DFT results

rVV10 run on CuFeSe2 [P-4m2] (remark: not the ground state) finished: bulk modulus = 27 GPa
DFT-r2SCAN run on trigonal Mo4Ti2Nb3 [P-3m1, no. 164] finished: resistivity at 300 K = 31.0 μΩ cm
DFT-r2SCAN run on tetragonal CrRb2F4 [I4/mmm, no. 139] finished: density of states within about 0.2 eV of the Fermi level = 0.110 states/eV per atom, spin polarisation near the Fermi level = 100 %
DFT-r2SCAN run on orthorhombic InSc2Hf6 [Immm, no. 71] finished: density of states within about 0.4 eV of the Fermi level = 1.071 states/eV per atom, highest zone-centre vibration of the computed cell = 209.3 cm⁻¹, energy of mixing from Sc8In and Hf8In in the I4/mmm structure = 29.96 meV/atom